Simulation summary

We ran rev-vdW-DF2//r2SCAN+rVV10 on bis(tert-butylimido)bis(dimethylamido)molybdenum adsorbed on a full inhibitor layer of ethanol (bound by EtOH → C2H5O* + ½ H2; 6.7 per nm²), less one molecule per cell, on bare TiN(100) (1.78 nm² cell) (remark: not checked against measurements) and found that its molecular adsorption energy (negative if bound) is -0.56 eV. We ran HSE06 (partly with r2SCAN force constants) + T-matrix and Boltzmann transport on In-site Er in indium gallium zinc oxide (ZnInGaO4) (space group R3m, No. 160) (ordered model, neutral, 1e20 defects/cm³, averaged over directions) (remark: the same calculation in r2SCAN missed its lab check; the real, disordered material conducts heat much less well) and found that its lattice thermal conductivity at 300 K (free paths limited by boundaries to 20 nm) is 5.54 W/(m K), its lattice thermal conductivity at 300 K (free paths limited by boundaries to 100 nm) is 9.63 W/(m K) and its lattice thermal conductivity at 300 K (free paths limited by boundaries to 1000 nm) is 15.9 W/(m K). We ran B2GP-PLYP-D3(BJ)//ωB97X-D3(BJ) on gaseous CH2NHMe (name: methylaminomethyl radical) and found that its adiabatic ionization energy is 5.79 eV. We ran HSE06 hybrid DFT on vacancy-compensated In-doped Pca2₁ HfO2, In on 18.8% of cation sites and vacancies on 4.69% of O sites (stress-free, one quasi-random Hf26In6O61 cell, single domain, axis 1 the long one and 3 along the polarization as counted from fluorite) (remark: not checked against measurements; the polar phase is strongly distorted) and found that its elastic constant C44 is 65 GPa, its elastic constant C55 is 49 GPa and its elastic constant C66 is 85 GPa. We ran optB88-vdW//rev-vdW-DF2 on the reaction Si(CH3)3(N(C(CH3)(NCH3))(CH3))* → Me-amd* + Si(CH3)3* on Ir(111) (Me-amd: N,N'-dimethylacetamidinate) (remark: the same calculation in rev-vdW-DF2 missed its lab check) and found that its activation barrier from the adsorbed reactant is 0.80 eV and its energy of the transition state relative to the gas-phase reactant is -1.15 eV. When 1,2,4-triazole adsorbed on bare Mo(110) (coverage 0.89 per nm², intact) is calculated with r2SCAN+rVV10 (remark: this method missed its lab check), the adsorption energy (negative if bound) is -2.39 eV. When an O atom (bonded to 3 Ga; 2.45 Å from the defect) at an O vacancy holding one H (charge +1; as H on metal; the missing O was bonded to 3 Ga; nearest metals Ga at 1.7 Å, Ga at 1.8 Å, Ga at 2.4 Å, Ga at 3.0 Å and Ga at 3.1 Å) in amorphous form of Ga2O3 is calculated with LAK on r2SCAN geometries (remark: such values missed their lab check; a learned potential made the glass; includes a lasting rearrangement of the glass), the quadrupole coupling C_Q of ¹⁷O is 6.19 MHz. When SiHMe3 adsorbed on AlN(0001), with NH2 on three in four of the top Al atoms and NH3 on the rest (coverage 1.00 per nm², intact) is calculated with rev-vdW-DF2//r2SCAN+rVV10 (remark: not checked against measurements; the slab has an unscreened polarization field), the adsorption energy (negative if bound) is -0.31 eV. When a C atom (in C4H10N; bonded to 3 H and C; one of 3 alike) of reacted SiH2(NHtBu)2 (split into C4H12NSi (on Hf and O) and C4H10N (on Hf)) on HfO2(-111) (monoclinic, clean surface) (coverage 0.76 per nm²) is calculated with r2SCAN+rVV10 (remark: other products may be lower), the bond length C-H is 1.09 Å, the bond length C-C is 1.53 Å and the height above the adsorbate-free surface's top heavy atom is 3.1 Å. When an O atom (neighbours Ga at 1.81 Å (which has 4 O), Zn at 1.91 Å (4 O), Zn at 1.93 Å (4 O); 3.76 Å from the defect) at an O vacancy (charge 0; the missing O was bonded to 2 Ga and 1 Zn; nearest metals Ga at 1.6 Å, Ga at 1.6 Å, Zn at 2.9 Å, Zn at 3.4 Å and Zn at 3.4 Å) in a-GaZnO (Ga:Zn = 1:2) is calculated with LAK ΔSCF on r2SCAN geometries (remark: not checked against measurements; a learned potential made the glass; includes a lasting rearrangement of the glass), the core-level O 1s binding-energy shift (relative to its element's mean in the defect-free film) is 0.15 eV. When the reaction Ru(dmbd)(CO)3 → Ru(dmbd)(CO)2* + CO* (dissociative adsorption; dmbd = 2,3-dimethylbutadiene) on Pt(111), with a quarter layer of O in fcc hollows (2×2) (1.07 nm² cell) is calculated with RPBE//r2SCAN+rVV10 (remark: not checked against measurements), the adsorption energy before reaction (negative if bound) is 0.91 eV and the reaction energy (from the separated reactants to the product) is 0.71 eV. We ran r2SCAN+rVV10 on substitutional Hf_Zr defect at the (100) 180° domain wall of Pca2_1 Hf0.5Zr0.5O2 (with the tetragonal pattern reversed and the polar layers in register, cations ordered in planes that alternate along c, charge 0, defect at (0.5, 0, 0.5) of the non-polar parent's cell, one defect per 51 Å² of wall, wall moving with oxygen crossing the cation plane) (remark: not checked against measurements) and found that its barrier for the wall to step through the defect (easier direction) is 0.099 eV, its barrier for the wall to step through the defect (harder direction) is 0.125 eV, its highest overall climb for the wall to pass the defect (easier direction) is 0.135 eV, its highest overall climb for the wall to pass the defect (harder direction) is 0.139 eV and its barrier for the same area of wall without the defect is 0.112 eV. When Ti(CH3CH(CH2)CH3)I3* dissociation to TiI3* and CH3CH(CH2)CH3* on Al-terminated Al3Ti(110) is calculated with r2SCAN+rVV10//rev-vdW-DF2 (remark: this method puts whole depositions too far uphill; may include the slab's own magnetism), the reaction energy (each species adsorbed separately) is 0.02 eV. We ran CCSD(T)//ωB97X-D3(BJ) on gaseous Al(O2CH)3 (name: tris(formato)aluminium) (remark: not checked against measurements; the ion is at best metastable) and found that its adiabatic electron affinity (the anion is rearranged) is -0.08 eV and its anion vertical detachment energy (the anion is rearranged) is 2.43 eV. We ran r2SCAN on HSE06 geometries on a substitutional Au atom complexed with a substitutional B atom in silicon (Si) (charge +1, spin 1/2, about C3v symmetry, nucleus: Si with 4 Si at 2.35 to 2.38 Å, 7.92 Å from the atom with the most spin, mean of 3 alike) (remark: sensitive to the k-mesh) and found that its net spin on the atom (in its Voronoi cell) is 0.009 electrons. When interstitial H in α-quartz GeO2 (space group P3121) (charge 0, spin 1/2, about C1 symmetry, nucleus: O with 1 H at 0.98 Å and 1 Ge at 1.78 Å, 2.24 Å from the atom with the most spin) is calculated with PBEsol on HSE06 geometries (remark: this charge is never the stable one), the isotropic ¹⁷O hyperfine coupling a is -195 MHz, the axial ¹⁷O hyperfine coupling b (A∥ = a + 2b) is -11.3 MHz, the quadrupole coupling eQVzz/h of ¹⁷O is 7.20 MHz and the net spin on the atom (in its Voronoi cell) is 0.099 electrons. We ran LC-ωPBE-D3(BJ)/SMD//B3LYP-D4 with no outer waters on the aqueous equilibrium [In(H2O)6]³⁺ + C6H8N3O2⁻ ⇌ [In(C6H8N3O2)(H2O)3]²⁺ + 3 H2O (ligand, in any protonation state: L-histidinate) (remark: the same calculation in ωB97M-V/SMD missed its lab check; the method's mean absolute error on like measurements is 8.8 log units) and found that its log10 of the binding constant at 25 °C is 29.2. We ran rev-vdW-DF2//r2SCAN+rVV10 on the etch step *NbF3 + *F → NbF4(g) (the Nb is an adatom, and takes F from the terrace) on Nb(110) with 3.3 F/nm² on the terrace (1.23 nm² cell) (remark: not checked against measurements; a higher saddle may lie on the way; the initial surface has a lower form; the open-shell product is less sure) and found that its overall barrier (largest rise from any state to a later one, desorption included) is 3.20 eV. We ran rev-vdW-DF2 on the band of the bend of OH bonded to Si (mixed with the Si-O stretch of OH bonded to Si; 3 modes per cell) at the reacting site after the step O-H* + HfCl4 → O-HfCl3* + HCl on α-cristobalite SiO2(101) with a single-silanol density of 4.9 nm⁻² (1.6 nm² cell) (remark: such values missed their lab check in r2SCAN+rVV10; the product may have lower forms; less sure, as it couples to atoms that were held) and found that its harmonic wavenumber (intensity-weighted mean) is 861 cm-1. When the cobalt–cadmium neutral-atom pair in isolation (lowest electronic state found, spin-unrestricted) is calculated with scalar-relativistic r2SCAN, the expectation value of S² (0.3 Å apart) is 0.75, the expectation value of S² (0.35 Å apart) is 0.75, the expectation value of S² (0.4 Å apart) is 0.77, the expectation value of S² (0.45 Å apart) is 3.76, the expectation value of S² (0.5 Å apart) is 0.76 and the expectation value of S² (0.6 Å apart) is 0.76. We ran transition-state theory on r2SCAN+rVV10 on the reaction Mo(CO)5* + H2 → Mo(CO)5(H2) (which leaves the surface) on hydroxylated monoclinic ZrO2(-111), with 4.5 bridging OH per nm², carrying the product of Mo(CO)6 → Mo(CO)5* + CO (1.33 nm² cell, gas at 10 Pa) (remark: not checked against measurements) and found that its log10 of the rate constant of desorption of the gaseous product in s⁻¹ (250 °C) is 12.2 and its log10 of the reaction probability per collision (250 °C) is -10.0. We ran ωB97M-V//ωB97X-D3(BJ) on the gas-phase ion-pair formation e⁻ + InCl3(NMe3) → InCl3⁻ + NMe3⁺ + e⁻ (remark: not checked against measurements) and found that its thermochemical threshold energy at 0 K is 6.88 eV. We ran HSE06 hybrid DFT on Li7Sn2 (space group Cmmm, No. 65) (r2SCAN structure, axes c < a < b) and found that its ballistic conductance per area (across the (111) plane) is 0.185 ×10¹⁵ S/m². When O-site N complexed with H in an interstitial position in zinc oxide (ZnO) (charge 0, atom: Zn with 3 O at 1.98 to 1.99 Å and 1 N at 2.02 Å, 2.0 Å from the defect) is calculated with HSE06 ΔSCF on r2SCAN geometries (remark: such values missed their lab check, which had only other elements), the core-level Zn 2p binding-energy shift (relative to the perfect crystal) is 0.23 eV. When substitutional O at a top-layer Al site of the Al-terminated θ-CuAl2(001) surface (O relaxes off the site) is calculated with rev-vdW-DF2 (remark: this method missed its lab check on pure metals; metastable, as the impurity lies lower away from the site), the substitution energy (O taken from gaseous H2O minus H2, Al returned to solid Al) is -0.92 eV and the segregation energy (from the like site 4.7 Å deep, negative if this site is favored) is -0.32 eV. When perovskite PbSnO3 (stress-free, space group R3c, pseudocubic axes a ≤ b ≤ c) is calculated with PBEsol on r2SCAN+rVV10 geometries (remark: not checked against measurements), the mean Born effective charge of O along a is -2.69 e, the mean Born effective charge of O along b is -2.69 e and the mean Born effective charge of O along c is -2.69 e. We ran r2SCAN+rVV10 on Ag adatom on free-standing 1L 1H-WSe2 with one top-face Se atom exchanged for O (where it lands from above) (remark: this method missed its lab check) and found that its height above the sheet's mid-plane is 3.39 Å. When Ga-site Si complexed with a Ga monovacancy in gallium nitride (GaN) (charge 0, spin 1, about C1 symmetry, nucleus: Ga with 4 N at 1.93 to 1.95 Å, 1.93 Å from the atom with the most spin) is calculated with HSE06 hybrid DFT (remark: the ground state is unsure; the isotropic part lacks core polarization), the isotropic ⁶⁹Ga hyperfine coupling a is -48.4 MHz and the axial ⁶⁹Ga hyperfine coupling b (A∥ = a + 2b) is 1.79 MHz. We ran HSE06 hybrid DFT on a substitutional Hg atom in carbon (C) (space group Fd-3m, No. 227) (net spin 3 μB at charge +1 and 2 μB at charge 0) (remark: the spin is unsure; such energies were too low in their lab check) and found that its vertical emission energy if radiative (electron capture at charge +1) is 3.45 eV, its vertical photoionization energy (electron release from charge 0) is 3.73 eV, its vertical emission energy if radiative (hole capture at charge 0) is 1.56 eV and its vertical photoionization energy (hole release from charge +1) is 1.85 eV. We ran rev-vdW-DF2 on cyclo[CH2CH2CH2CH2CH2CH] adsorbed on Si-terminated Mo5Si3(110) and found that its shortest bond from adsorbate C to surface Si is 1.94 Å and its longest C-C bond length within the adsorbate is 1.54 Å. When gaseous WCp(CO)(NO) (name: carbonyl(cyclopentadienyl)(nitrosyl)tungsten) is calculated with ωB97X-D3(BJ) (remark: a ground state's spin is unsure), the Hirshfeld charge on the W atom is 0.32 e, the Hirshfeld charge on the cyclopentadienyl ligand is 0.06 e, the Hirshfeld charge on the carbonyl ligand is -0.12 e and the Hirshfeld charge on the nitrosyl ligand is -0.26 e. We ran optB88-vdW//rev-vdW-DF2 on CH2OH* dissociation to HCHO* + H* over the Ru/Si-terminated CsCl-type RuSi(110) slab (remark: not checked against measurements) and found that its reaction energy (each species adsorbed separately) is -0.29 eV.